tetragonal V$_{5}$CuFe$_{4}$ (space group #123) was studied in r2SCAN (remark: doubtful: it relaxed to a cell whose proportions differ from the given one's by over 8%), where its enthalpy of formation equals 0.00 eV/atom.

Within HISS, tetragonal DyCuPb (space group #129) (remark: doubtful: the cells may be in different spin or electronic states, so their differences needn't come from the stated change) is found to have a DOS near E$_{F}$ (about ±0.4 eV) of 0.420 states/eV per atom, a DOS spin polarization near E$_{F}$ of 17.34 % and a largest local magnetic moment (spin contribution) of 5.067 μ_B.